DFT results

DFT-PBE gives the (110) surface of rock-salt ZrN [Fm-3m] (8.1 Å film) a vacuum work function of 2.94 eV. Experiment gives ZrN (Fm-3m) a work function of 3.9 eV.
DFT (LDA) gives a (10-10) film of Pd (~9 Å thick, outermost Pd replaced by Pt) a vacuum work function of 6.01 eV.
RPBE predicts that TiTaC2(11-20) surface [R-3m, rhombohedral] (9.3 Å thin film) has a vacuum work function of 3.82 eV.
PBE+D3(BJ) predicts that a sheet of BiSbSTe2 [R3m] (3 layers) (remark: doubtful) has a vacuum work function of 4.01 eV.
DFT-PBEsol gives a (001) film of Cu (~7 Å thick, outermost Cu replaced by Al) a vacuum work function of 4.50 eV.
DFT (r2SCAN) predicts that TiCrSb2(11-20) surface [P-3m1, trigonal] (4.0 Å thin film) (remark: doubtful) has a vacuum work function of 5.17 eV.
WC gives L12 Cu3Au(111) surface (8.6 Å thin film) (remark: doubtful: the k-mesh, or the interpolation on it, may be too coarse) a vacuum work function of 5.11 eV.
r2SCAN+rVV10 predicts that marcasite-type NiSb2(001) surface (5.8 Å thin film) has a vacuum work function of 4.66 eV.
DFT-PBE gives bcc Fe(001) surface (8.5 Å thin film) a vacuum work function of 3.91 eV. As measured, it has a work function of 4.4 eV ((001) face, approximate value).
r2SCAN+rVV10 gives ZrNbN2(11-20) surface [P-6m2, hexagonal] (6.1 Å thin film) a vacuum work function of 3.93 eV.
WC predicts that the (100) surface of TiVO4 [P-421m] (9.1 Å film) (remark: doubtful) has a vacuum work function of 5.48 eV.
DFT-PBEsol predicts that a (100) film of MnP (thickness t ≈ 8 Å) has a vacuum work function of 4.91 eV.
DFT-PBEsol predicts that the (100) surface of Ni2InBi [Pmn21] (8.0 Å film) has a vacuum work function of 4.26 eV.
DFT (LDA) predicts that VCoNiSi6(100) surface [I4mm, tetragonal] (7.2 Å thin film) has a vacuum work function of 4.81 eV.
PBE+D3(BJ) gives a sheet of Sc4COCl4 [P2/m, monoclinic] (1-layer slab) a vacuum work function of 4.35 eV.
DFT (LDA) gives the (111) surface of Ir2P [Fm-3m] (16.1 Å film) a vacuum work function of 4.71 eV.